| compound | system | theory | remark | result |
|---|---|---|---|---|
| gaseous Mg(OEt)2 | - | PBE0-D3(BJ) | - | R(Mg-O), central atom-ligand 1.758 Å; intrinsic atomic orbital partial charge on the central magnesium 1.75 e; QTAIM charge on the central Mg 1.77 e |
| gas-phase dissociation GaMe(OEt) → Ga(OEt) + CH3 | - | PBE0-D3(BJ)//ωB97X-D3(BJ) | not checked against measurements | bond strength (BDE, 0 K) 0.94 eV |
| *CHNH → *HCN + *H over Ru(0001) | - | harmonic transition-state theory on rev-vdW-DF2 | this method missed its lab check on barriers | decadic logarithm of the forward rate coefficient in s⁻¹ at 200 °C 1.8; decadic logarithm of the forward rate coefficient in s⁻¹ at 300 °C 3.9; decadic logarithm of the forward rate coefficient in s⁻¹ at 400 °C 5.3; log10 of the reverse rate constant in s⁻¹ at 300 °C, per site at unit coverages 1.8 |
| the gas-phase dissociative electron attachment e⁻ + 4-CF3C6H4NH2 → C7H4F3 (SMILES FC(F)(F)c1cc[c]cc1) + NH2⁻ | parent molecule: 4-(trifluoromethyl)aniline | B2GP-PLYP-D3(BJ)//ωB97X-D3(BJ) | not checked against measurements | thermodynamic threshold energy at 0 K 3.89 eV |
| amorphous indium gallium zinc oxide with an atomic ratio of In:Ga:Zn = 2:2:1 | O atom (bonded to 1 In, 2 Ga and 1 Zn; 2.34 Å from the defect) at interstitial H (charge -1; as H on metal; nearest metals Ga at 1.7 Å, Zn at 1.8 Å, Zn at 2.7 Å, Ga at 3.0 Å and Ga at 3.1 Å) | DFT-r2SCAN | such values missed their lab check; a learned potential made the glass; usually not the lowest form at this charge | ¹⁷O quadrupolar coupling constant C_Q -2.09 MHz; asymmetry parameter of the nuclear quadrupole interaction 0.06 |
| a-HfO<sub>2</sub> with an OH site density of 6.7 sites/nm² | reaction O-H* + Ru(tmm)(CO)3 → O-Ru(CO)3(tmm·H)* (Ru(tmm)(CO)3 = tricarbonyl(trimethylenemethane)ruthenium) at a full inhibitor layer of butylphosphonic acid (bound by BuPO3H2 + OH* → PC4H10O3* + H2O; 3.3 per nm²), 1.19 nm² of surface per supercell | ωB97M-V//r2SCAN+rVV10 | not checked against measurements; a higher saddle may lie on the way; from a constrained structure, not a true saddle; one patch of a glass that a learned potential made | E<sub>TS</sub> − E(separated reactants) 2.11 eV; activation energy from the adsorbed state 2.75 eV; ΔE<sub>TS</sub>, inhibited minus uninhibited surface, each at its best site 1.56 eV |
| C at a Σ3(110) twist GB in bcc Mo | 1 solute atom per 0.84 nm² | DFT-r2SCAN | not checked against measurements | surface segregation energy from an interstitial site in bulk Mo, solute at its most stable site on either fracture surface (negative if bound) -1.70 eV |
| bare W(110) | reaction [C2H5O]* + Hf(NEtMe)4 → NEtMe* + [C2H5O]Hf(NEtMe)3 (Hf(NEtMe)4 = tetrakis(ethylmethylamido)hafnium) at a full inhibitor layer of ethanol (bound by EtOH → C2H5O* + ½ H2; 6.7 per nm²), less one molecule per cell,, 1.48 nm² cell, gas at 10 Pa | transition-state theory on rev-vdW-DF2//r2SCAN+rVV10 | not checked against measurements; an inhibitor lifts off the surface, over an unknown barrier; from a constrained structure, not a true saddle; the reference layer relaxed to a lower form; with estimated vibrations | log10 of the first-order rate constant for reaction of the adsorbed species, in s⁻¹, at 250 °C -22.8 |
| bare cobalt(0001) | reaction Ru(EtCp)2 → C14H17Ru* + H* (by C-H scission; Ru(EtCp)2 = bis(ethylcyclopentadienyl)ruthenium) at a full inhibitor layer of acetylacetone (enol) (bound by Hacac → C5H7O2* + ½ H2; 2.7 per nm²), supercell area 1.47 nm², p<sub>gas</sub> = 10 Pa | transition-state theory on optB88-vdW//r2SCAN+rVV10 | not checked against measurements; assumes that the H is carried off; the inhibitors move aside, over an unknown barrier; with estimated vibrations | log10 of the site-normalized net reaction rate in s⁻¹ at 150 °C, with competing channels neglected -22.4; log10 of the site-normalized net reaction rate in s⁻¹ at 250 °C, with competing channels neglected -18.4; log10 of the site-normalized net reaction rate in s⁻¹ at 350 °C, with competing channels neglected -15.6 |
| Ir(111) surface with a 1/4 ML (2×2) oxygen overlayer in fcc hollow sites | Ta atom (in C10H28N5Ta; bonded to 5 N, and to O of the surface) of reacted Ta(NMe2)5 (split into C10H28N5Ta (on Ir and O) and 2 × H (on Ir)), adsorbed at an areal density of 0.98/nm² | RPBE ΔSCF on r2SCAN+rVV10 geometries | not checked against measurements; other products may be lower; less sure for a transition metal in a compound | core-level Ta 4f7/2 binding-energy shift (relative to Ta bonded to 5 N in gaseous Ta(NMe2)5, after adding the adsorbate-free surface's work function) 0.53 eV |
| *CH<sub>3</sub>CCH → *CH<sub>2</sub>CCH + *H on theta-CuAl<sub>2</sub>(001) (Al-terminated) | - | RPBE//rev-vdW-DF2 | not checked against measurements | reaction energy with each species adsorbed separately 0.32 eV |
| gas-phase reaction Cu(acac)2 → Cu(acac)(CH3) + CH3C(O)CHCO | acac: acetylacetonate | optB88-vdW//PBE0-D3(BJ) | not checked against measurements | enthalpy change for the reaction at 298 K 231.9 kJ/mol |